Crystal	Case	Functional	Remark	Result
amorphous InGaZnO₄ quenched at 3 K/ps	Ga atom (bonded to 5 O at 1.91 to 1.98 Å), non-defective cell, melt-quench realization 4	LAK on r²SCAN geometries	such values missed their lab check; a learned potential made the glass; the sign means little, as η is near 1	nuclear quadrupole coupling constant C_Q of ⁷¹Ga 10.1 MHz
amorphous Ga₂O₃ (a-Ga₂O₃)	Ga atom (bonded to 5 O; 2.57 Å from the defect) at interstitial H (charge +1; as a hydroxyl; nearest metals Ga at 2.2 Å, Ga at 2.3 Å, Ga at 2.6 Å, Ga at 2.9 Å and Ga at 2.9 Å)	DFT-r2SCAN	such values missed their lab check; a learned potential made the glass; includes a lasting rearrangement of the glass	nuclear quadrupole coupling constant C_Q of ⁷¹Ga 14.3 MHz; quadrupolar asymmetry 0.39